Calculated properties

Pr₇C₃Br₁₀ (#2)
functional: r2SCAN+rVV10
D(EF): 0.14 per eV per atom

Nb4AuB2S (P-6m2)
functional: DFT (r2SCAN)
D(EF): 0.47 per eV per atom

Y₃Se₂ (#164)
functional: r2SCAN+rVV10
D(EF): 0.60 per eV per atom

Ca₃LaAu₄ (#229)
functional: DFT (r2SCAN)
D(EF): 0.67 per eV per atom

Cu11Ga (Cmmm)
functional: DFT (r2SCAN)
D(EF): 0.30 per eV per atom

Ca₃Rh₆P₅ (#59)
functional: DFT (r2SCAN)
D(EF): 0.50 per eV per atom

Sc₆FeRh₅ (#71)
functional: DFT (r2SCAN)
D(EF): 0.26 per eV per atom

BiGe₄Te₅ (#71)
functional: r2SCAN+rVV10
D(EF): 0.37 per eV per atom

TiWCrMn (#216)
functional: DFT (r2SCAN)
D(EF): 0.57 per eV per atom

Cu₂Au₄AlSb (#166)
functional: DFT (r2SCAN)
D(EF): 0.32 per eV per atom

RaVSeS₂ (#38)
functional: r2SCAN+rVV10
D(EF): 0.43 per eV per atom

Ca3MgRh (C2/m)
functional: DFT (r2SCAN)
D(EF): 0.56 per eV per atom